Computed values

- Mg(pyrazine)2SiF6 at +2% strain: the DFT code (rVV10) largest free sphere diameter Df 3.72 Å, host–guest binding energy for CO2 47.1 kJ mol⁻¹, host–guest binding energy for C2H2 52.7 kJ mol⁻¹